Simulation summary

PBEsol on HSE06 geometries run on wurtzite ZnO, Mo atom occupying a Zn lattice site (Mo_Zn), charge +2, spin 1, about C3v symmetry, nucleus: Zn with 4 O at 1.93 to 2.05 Å, 3.36 Å from the atom with the most spin, mean of 6 alike finished: zinc-67 nuclear quadrupole coupling constant (NQCC) = 19.8 MHz, Voronoi spin population of the atom = 0.004 electrons